According to r2SCAN-D4//ωB97X-D3(BJ), gaseous (CF3)2CO (name: hexafluoroacetone) (remark: this method's mean absolute error is over its lab check's limit) has a vertical ionization energy of 11.36 eV and an adiabatic electron affinity of 1.59 eV. At the ωB97M-V//ωB97X-D3(BJ) level, gaseous SnH2I (name: dihydridoiodotin) (remark: not checked against measurements) shows a vertical ionization energy of 8.32 eV, an adiabatic ionization energy of 7.55 eV and an adiabatic electron affinity of 2.68 eV.